compound & symmetry & functional & result \\
\hline
CsGaSi2As4 & I-4m2 & HSE06+D3 & magnetization M 0.0 μB/atom \\
Ba$_2$Cu$_5$Si$_2$ & C2/m & r2SCAN & formation enthalpy -0.2 eV atom⁻¹ \\